Computed values

| Crystal | Case | Functional | Remark | Result |
|---|---|---|---|---|
| one CH4 molecule on freestanding N-doped porous graphene (pore of one missing six-atom ring, 6 substitutional N atoms at the rim) | - | RPBE-D3(0) on r2SCAN+rVV10 geometries | r2SCAN+rVV10 missed its lab check on the few such cases measured; the molecule can also react with the sheet | ΔE_ads in the physisorption well (negative when bound) -0.171 eV |
| AlMe3 adsorbed on amorphous SiO2 with 4.1 F per nm² | coverage 0.69 per nm², intact | HSE06-D3//r2SCAN+rVV10 | not checked against measurements; one small patch, and a learned potential made the glass; the surface is metastable, as it has a lower form; at best metastable, as a reacted form is lower in r2SCAN+rVV10 | ΔE_ads relative to ½ Al2(CH3)6(g) -0.10 eV |
| AlCl3 adsorbed on the clean m-ZrO2(-111) surface | coverage 0.75 per nm², intact | RPBE-D3//r2SCAN+rVV10 | not checked against measurements; at best metastable, as a reacted form is lower in r2SCAN+rVV10 | adsorption energy per half Al2Cl6 molecule consumed, free Al2Cl6 as reference -2.31 eV |
| AlMe2Cl adsorbed on GaN(0001), with three Cl for every four top Ga atoms | coverage 0.95 per nm², intact | RPBE-D3//r2SCAN+rVV10 | not checked against measurements; the slab has an unscreened polarization field; at best metastable, as a reacted form is lower in r2SCAN+rVV10; a bond of the surface opens | adsorption energy relative to half a free dimethylaluminium chloride molecule, [AlMe2Cl]2 0.09 eV |
| BH3/α-Al2O3(0001) (clean surface) | coverage 0.73 per nm², intact | rev-vdW-DF2//r2SCAN+rVV10 | not checked against measurements | adsorption energy per half B2H6 molecule consumed, free B2H6 as reference -0.83 eV |
| one H2 molecule on free-standing monolayer 1H-MoS2 with one S vacancy in the upper face | - | r2SCAN+rVV10 | r2SCAN+rVV10 missed its lab check on the few such cases measured; the molecule can also react with the sheet | adsorption energy (in its physisorption well on the upper side, negative if bound) -0.066 eV |
| AlMe3 adsorbed on fluorinated wurtzite ZnO(0001), with 5.6 bridging F per nm² | coverage 0.92 per nm², intact | RPBE-D3//r2SCAN+rVV10 | not checked against measurements; the slab has an unscreened polarization field; at best metastable, as a reacted form is lower in r2SCAN+rVV10; a bond of the surface opens | ΔE_ads relative to ½ Al2(CH3)6(g) -1.39 eV |
| one HF molecule on freestanding O-doped porous monolayer h-BN (one N and the three adjacent atoms removed, O substituting for the 6 rim atoms) | - | HSE06-D3(BJ) on r2SCAN+rVV10 geometries | r2SCAN+rVV10 missed its lab check on the few such cases measured | ΔE_ads in the physisorption well (negative when bound) -0.390 eV |
| AlMe3 adsorbed on bare bixbyite In2O3(111) | coverage 0.56 per nm², intact | HSE06-D3//r2SCAN+rVV10 | not checked against measurements; at best metastable, as a reacted form is lower in r2SCAN+rVV10 | ΔE_ads relative to ½ Al2(CH3)6(g) -2.00 eV |
| single He atom on a pristine freestanding h-BN monolayer | - | RPBE-D3(0) on r2SCAN+rVV10 geometries | r2SCAN+rVV10 missed its lab check on the few such cases measured | ΔE_ads in the physisorption well (negative when bound) -0.026 eV |
| AlCl3 on Si(111) terminated by one OH group per surface Si atom | coverage 0.87 per nm², intact | RPBE-D3//r2SCAN+rVV10 | not checked against measurements; an idealized termination | adsorption energy per half Al2Cl6 molecule consumed, free Al2Cl6 as reference -0.98 eV |
| clean InP(001)-2×4 with mixed dimers | reaction GaCl(g) → GaCl* (adsorption of a growth species), 2.77 nm² cell | rev-vdW-DF2//r2SCAN+rVV10 | not checked against measurements; a bond of the slab itself opens | adsorption energy E_ads (negative if bound) -0.83 eV |